Calculated properties

| compound | space group | system | theory | E<sub>ads</sub>(N) from an ML potential on its own relaxed geometry without DFT relaxation [eV] | E<sub>ads</sub>(O) from an ML potential on its own relaxed geometry without DFT relaxation [eV] | MLIP-predicted adsorption energy difference (N minus O) at the MLIP-optimized geometry without DFT reoptimization [eV] |
|---|---|---|---|---|---|---|
| ReMn<sub>15</sub>N<sub>16</sub>(001) surface | Im-3m, No. 229 | slab: large | learned potential, on a structure that it relaxed and DFT didn't | -0.44 | -0.35 | -0.09 |